{"formula": "bare Cu(111)", "case": "reaction [CH3S]* + Ru(EtCp)2 → EtCp* + [CH3S]Ru(EtCp)* (Ru(EtCp)2 = bis(ethylcyclopentadienyl)ruthenium) at a full inhibitor layer of methanethiol (bound by MeSH → CH3S* + ½ H2; 6.1 per nm²), 1.48 nm² cell", "xc": "rev-vdW-DF2//r²SCAN+rVV10", "remark": "not checked against measurements; a product has no bond to the surface, and might desorb; the separated products may be too high", "ΔEr for non-interacting reactants going to non-interacting products [eV]": 3.34}
{"formula": "O vacancy near the amorphous SiO2/amorphous InGaZnO4 interface (model 2)", "case": "in the amorphous InGaZnO4, 3.4 Å away from interface 2", "xc": "HISS", "remark": "one site in one model; a metastable level in HSE06; the glass itself may hold the carrier; includes a wider rearrangement of the stack; a lower structure may be missing; the same calculation in HSE06 missed its lab check", "thermodynamic transition level ε(+2/+1) relative to the valence band maximum of amorphous InGaZnO4 [eV]": 3.03}
{"formula": "Au on Ti's site in amorphous Ti42C17N41", "case": "mean over sites", "xc": "DFT-r2SCAN", "remark": "not checked against measurements; a learned potential made the glass; some hops don't start from their lowest state; only 2 sites gave a value; sites were chosen for an easy hop of the host's atom", "hopping barrier to a neighbouring vacant Ti site [eV]": 0.19}
{"formula": "an O vacancy near the interface of amorphous HfO2 on amorphous In2O3", "case": "0.7 Å into the amorphous HfO2 from interface 2, total charge 0, reaction: the O vacancy + H2 → 2 H on its cations", "xc": "RPBE + transition-state theory with a kT/h prefactor", "remark": "one path at one site in one model; the H2 is bound to the site; more than one step, with one saddle converged; not checked against measurements", "base-10 logarithm of the reverse rate constant (s⁻¹) including zero-point energy at 125 °C": 3.8, "base-10 logarithm of the reverse rate constant (s⁻¹) including zero-point energy at 400 °C": 7.8}
{"formula": "2×1-reconstructed Si(100) with both atoms of each dimer terminated by one Cl apiece", "case": "tricarbonyl(2,3-dimethylbutadiene)ruthenium adsorbed, lateral cell area: 1.18 nm²", "xc": "optB88-vdW//r²SCAN+rVV10", "remark": "not checked against measurements", "molecular adsorption energy (negative if bound) [eV]": -0.69}
{"formula": "amorphous HfO2 with 6.7 OH per nm²", "case": "bis(ethylcyclopentadienyl)ruthenium adsorbed on a full inhibitor layer of 3-hexyne (bound by hexyne + H* → C6H11*; 2.5 per nm²), less one molecule per cell,, 1.19 nm² cell, gas at 10 Pa", "xc": "transition-state theory on ωB97M-V//r²SCAN+rVV10", "remark": "not checked against measurements; crowded by its periodic images; one patch of a glass that a learned potential made; with estimated vibrations", "log10 θeq of the intact molecule at 250 °C, neglecting reactions": -4.0}
{"formula": "hydroxylated α-Al2O3(0001), with 15.3 bridging OH per nm²", "case": "ordered monolayer of the aminosilane C14H16F17NSi (O-H* + R-SiMe2(NMe2) → O-SiMe2R* + HNMe2, R = 1H,1H,2H,2H-perfluorodecyl), 3.41 molecules per nm², 2 per cell", "xc": "BEEF-vdW on rev-vdW-DF2 geometries", "remark": "this kind of calculation missed its lab check; such changes were mostly too negative", "WF shift vs. uncoated substrate (flat-band vacuum-level step) [eV]": 2.40}
{"formula": "interstitial oxygen in low-density amorphous InGaZnO4 (5.53 g/cm³)", "case": "at a site where it rests at charge 0 as a peroxide ion, with O bonded to Ga at 1.91 Å, Zn at 2.02 Å, and O bonded to Zn at 1.90 Å, In at 2.20 Å, Fermi level at the conduction band minimum, against ½O2", "xc": "HISS", "remark": "a learned potential made the glass; not checked against measurements, and a related check on crystals missed; one site in one model", "formation energy of the defect in the 0 charge state [eV]": 1.03, "formation energy of the defect in the -2 charge state [eV]": -1.98}
{"formula": "C-type yttrium sesquioxide", "case": "V(O), most stable geometry for each charge state", "xc": "DFT-HSE06", "remark": "not checked against measurements", "ε(1+/2+) − Ev [eV]": 3.05, "pressure dependence of the (+2/+1) level above EV, d(ET − EV)/dP [meV/GPa]": -15, "d(EC − ET)/dp, +2/+1 level [meV/GPa]": 44}
{"formula": "zinc blende gallium monoarsenide", "sg": "F-43m", "case": "nearest-neighbor O(As)–V(Ga) pair, most stable geometry for each charge state", "xc": "DFT-HSE06", "thermodynamic transition level ε(0/-1) relative to the valence band maximum at a hydrostatic volumetric strain of -1.5% [eV]": 0.247, "thermodynamic transition level ε(0/-1) relative to the valence band maximum at a hydrostatic volumetric strain of +1.5% [eV]": 0.267, "charge transition level ε(0/-1) relative to the VBM at -2% biaxial strain in the (001) plane, most favorable defect orientation [eV]": 0.094, "charge transition level ε(0/-1) relative to the VBM at +2% biaxial strain in the (001) plane, most favorable defect orientation [eV]": 0.110, "Fermi level above EV at which the stable charge state changes between 0 and -1, for the lowest-energy defect orientation at -1% strain under uniaxial stress along [110] [eV]": 0.187, "Fermi level above EV at which the stable charge state changes between 0 and -1, for the lowest-energy defect orientation at +1% strain under uniaxial stress along [110] [eV]": 0.238}
{"formula": "gaseous MgEtCl⁺", "case": "doublet, cation of: chloro(ethyl)magnesium", "xc": "ωB97X-D3(BJ)", "Mg partial atomic charge (Hirshfeld) [e]": 0.84, "Hirshfeld (stockholder) charge of the coordinated ethyl group [e]": 0.42, "Cl partial atomic charge (Hirshfeld) [e]": -0.27, "spin population (Hirshfeld) of the magnesium atom": 0.13, "net Hirshfeld spin population (α − β) on CH2CH3": 0.86, "spin population (Hirshfeld) of the chlorine atom": 0.01}
{"formula": "amorphous oxide of Ga and Zn in the atomic ratio 1:2", "case": "O atom (bonded to 4 Zn at 1.95 to 1.99 Å), quenched, defect-free, sample ID 2", "xc": "DFT-r2SCAN", "remark": "such values missed their lab check; a learned potential made the glass", "electric quadrupole coupling constant C_Q of the O-17 nucleus [MHz]": 1.69, "quadrupolar asymmetry": 0.83}
{"formula": "amorphous Si3N4 surface with 4.3 NH2 nm⁻² and 4.3 NH nm⁻²", "case": "reaction Mo(CO)6 → MoC6O6(NH2)* (in which the surface's Si-N bond parts, with what it took from the surface in brackets) at a full inhibitor layer of CF3COOH (bound by CF3COOH + NH2* → C2O2F3* + NH3; 3.4 per nm²), less one molecule per cell,, in-plane cell area 1.16 nm², pressure of the gas 10 Pa", "xc": "transition-state theory on rev-vdW-DF2//r²SCAN+rVV10", "remark": "not checked against measurements; its edge-sharing tetrahedra may be unusually reactive; one patch of a glass that a learned potential made; the slab has a lower form; with estimated vibrations", "lg(k/s⁻¹) for the reaction starting from the adsorbed state, 250 °C": -8.8}
{"formula": "O vacancy near the o-Hf0.5Zr0.5O2(100)/a-SiO2 interface", "case": "d = 4.4 Å from interface 1 into a-SiO2, local coordination 2 × Si", "xc": "DFT-HSE06", "remark": "one site in one model; not converged with the cell's size; this method missed its lab check", "effective Hubbard correlation energy U of the defect at charge +1 [eV]": -0.04}
{"formula": "reaction Ir(acac)3* → Ir(acac)2* + acac* on Ir(111) precovered with 1.2 acac per nm²", "case": "1.61 nm² cell, acac: acetylacetonate", "xc": "optB88-vdW//rev-vdW-DF2", "remark": "the same calculation in rev-vdW-DF2 missed its lab check on clean surfaces' barriers; the barrier may be far too high, as the path may not begin at the reactant's lowest pose; any barrier to entering the layer is left out; DFT didn't follow the whole path", "transition-state energy relative to the gas-phase reactant [eV]": -0.60}
{"formula": "O-for-S substitution in a freestanding 1T-phase HfS2 monolayer", "xc": "rev-vdW-DF2", "preferred charge state when the Fermi level lies at the middle of the band gap [e]": 0.00}
{"formula": "AlH(N(CH3)3) adsorbed on Al-terminated γ-TiAl(110)", "xc": "RPBE//rev-vdW-DF2", "remark": "the same calculation in rev-vdW-DF2 missed its lab check", "ΔE_form (ref. Al(s), CH4(g), NH3(g), H2(g)) [eV]": 2.69}
{"formula": "a-Ga-Zn-O (Ga:Zn = 1:5) containing an F_i defect", "case": "site of a threefold-coordinated fluoride anion at charge -1, F–Zn distances of 1.95, 2.02 and 2.21 Å, Fermi energy at the conduction band edge, with respect to ½F2", "xc": "DD-PBE0", "remark": "a learned potential made the glass; not checked against measurements; one site in one model", "formation energy of the defect in the -1 charge state [eV]": -4.40}
{"formula": "In-Ga-Zn oxide (amorphous, 3:1:1 metal atomic ratio)", "case": "O atom (bonded to 3 In and 1 Zn; 3.25 Å from the defect) at an O vacancy holding two H (charge +2; as one H on metal and a hydroxyl; the missing O was bonded to 3 In and 1 Ga; nearest metals Ga at 1.7 Å, In at 2.3 Å, In at 2.6 Å, In at 2.9 Å and In at 3.3 Å)", "xc": "DFT-r2SCAN", "remark": "such values missed their lab check; a learned potential made the glass", "electric quadrupole coupling constant C_Q of the O-17 nucleus [MHz]": -2.93, "quadrupolar asymmetry": 0.81}
{"formula": "V_O + F near the interface of a-HfO2 on a-InGaZnO4", "case": "in the amorphous InGaZnO4, 1.0 Å away from interface 1", "xc": "DFT-r2SCAN", "remark": "one site in one model; includes a wider rearrangement of the stack; a lower structure may be missing; not checked against measurements", "binding energy relative to interstitial F 5.0 Å into amorphous InGaZnO4, bound positive, Fermi level at the amorphous InGaZnO4 valence band edge [eV]": 1.20, "binding energy of F relative to interstitial F at 5.0 Å into the amorphous InGaZnO4, positive for bound, EF at the a-InGaZnO4 midgap [eV]": 1.20, "binding energy versus interstitial F 5.0 Å into amorphous InGaZnO4, positive if bound, n-type limit with EF at the a-InGaZnO4 CBM [eV]": 1.20}
{"formula": "gas-phase ion-pair formation e⁻ + disilazane → SiH3NHSiH2⁺ + H⁻ + e⁻", "xc": "CCSD(T)//ωB97X-D3(BJ)", "remark": "not checked against measurements", "thermochemical onset at 0 K [eV]": 9.74}
{"formula": "CHCHCHCHC adsorbed on Si-terminated ZrSi2(021) (axes c < a < b)", "xc": "rev-vdW-DF2", "nearest surface Si distance from adsorbate C [Å]": 1.86, "nearest surface Zr distance from adsorbate C [Å]": 2.47, "nearest surface Zr distance from adsorbate H [Å]": 2.23, "maximum C–C bond distance in the adsorbate [Å]": 1.45, "max. C-H bond length (adsorbate) [Å]": 1.12}
{"formula": "a-WO3 with 4.1 OH/nm² (W native oxide model)", "case": "inhibitor layer of aniline (bound by aniline + OH* → C6H6N* + H2O), lateral cell area: 1.46 nm²", "xc": "HSE06-D3(BJ)//r²SCAN+rVV10", "remark": "r2SCAN+rVV10 missed its lab check on layers' densities and losses; one patch of a glass that a learned potential made; this layer may not form", "ΔE per molecule added, θ = 0 → 0.7 nm⁻² [eV]": -0.15, "ΔE per molecule added, θ = 0.7 → 1.4 nm⁻² [eV]": -0.17, "ΔE per molecule added, θ = 1.4 → 2 nm⁻² [eV]": -0.11, "ΔE per molecule added, θ = 2 → 2.7 nm⁻² [eV]": 0.02, "ΔE per molecule added, θ = 2.7 → 3.4 nm⁻² [eV]": 0.40}
{"formula": "gas-phase dissociative ionization e⁻ + Mo(NMe2)3 → Mo(NMe2)2 + NMe2⁺ + 2 e⁻", "xc": "ωB97M-V//ωB97X-D3(BJ)", "remark": "not checked against measurements; a ground state's spin is unsure; the ion is taken intact, though it has a lower isomer", "thermochemical onset at 0 K [eV]": 11.96}
{"formula": "Mo(OH)Cl4* → MoCl4* + OH* on the Mo/N-terminated β-Mo2N(001) surface", "xc": "rev-vdW-DF2", "remark": "this method puts whole depositions too far uphill", "ΔE_rxn (species adsorbed separately) [eV]": -0.25}
{"formula": "reaction of gaseous Ni(CH2CHCH2)2 with 2 SiH3N(CH3)2(g) to give solid NiSi2, 2 CH3CHCH2(g), 2 CH3NCH2(g) and 3 H2(g)", "xc": "optB88-vdW//rev-vdW-DF2", "remark": "this method missed its lab check, putting depositions too far uphill", "ΔEel for the reaction [eV]": 0.16, "Gibbs free energy change at 200 °C for gaseous reactants and products each at 1 bar [eV]": -2.64, "Gibbs free energy change at 300 °C for gaseous reactants and products each at 1 bar [eV]": -3.17, "Gibbs free energy change at 400 °C for gaseous reactants and products each at 1 bar [eV]": -3.69}
{"formula": "gas-phase reaction SbCl3(thf) → SbCl3 + THF", "case": "thf: tetrahydrofuran", "xc": "CCSD(T)//PBE0-D3(BJ)", "remark": "not checked against measurements; a ligand is only loosely held", "ΔH_diss(298 K) of the bond [kJ/mol]": 43.3}
{"formula": "SiMe3(OMe) adsorbed on α-cristobalite SiO2(101) with 4.9 single silanols per nm²", "case": "molecularly adsorbed at 0.61 per nm²", "xc": "ωB97M-V//r²SCAN+rVV10", "remark": "the same calculation in r2SCAN+rVV10 missed its lab check", "adsorption energy E_ads (negative = exothermic) [eV]": -0.84}
{"formula": "molybdenum monocarbide", "sg": "P-6m2", "case": "Al diffusing by the vacancy mechanism, substitutional on the C site, paired with a C vacancy, chemical potentials limited by the elemental phases or spontaneous vacancy formation, competing compounds neglected", "xc": "RPBE on r²SCAN geometries", "remark": "the same calculation in r2SCAN missed its lab check; an upper bound; diffusion in real samples may be far faster", "diffusion activation energy at the equilibrium vacancy concentration under Mo-rich conditions [eV]": 3.31, "diffusion activation energy at the equilibrium vacancy concentration under C-rich conditions [eV]": 3.68}
{"formula": "free-standing slab model of the anatase (I41/amd) TiO2 (112) surface containing 6 cation layers", "case": "1 × (O → 2 Cl) per face per cell, cell area 29 Å²", "xc": "r²SCAN+rVV10", "remark": "not checked against measurements", "cation layer 1–2 spacing (surface layer = 1, avg. of both sides) [Å]": 2.299, "cation layer 2–3 spacing (surface layer = 1, avg. of both sides) [Å]": 2.337, "cation layer 3–4 spacing (surface layer = 1, avg. of both sides) [Å]": 2.328}
{"formula": "reaction Sc(MeCp)2* + H* → Sc(MeCp)* + MeCpH* on Al/Sc-terminated Al3Sc(111)", "case": "MeCpH: 1-methylcyclopentadiene", "xc": "rev-vdW-DF2", "remark": "this method missed its lab check; the surface itself rearranges; only an estimate, as no saddle converged", "energy barrier measured from the isolated adsorbed reactants [eV]": 1.50}
{"formula": "(0001)-oriented wurtzite AlN between shorted (110)-oriented palladium electrodes", "case": "8 cation layers, fcc palladium pseudomorphic to the film, single ferroelectric domain, abrupt junctions", "xc": "PBEsol on r²SCAN+rVV10 geometries", "remark": "not checked against measurements", "out-of-plane electric field in the film (negative when opposite to the polarization) [MV/cm]": -4.7}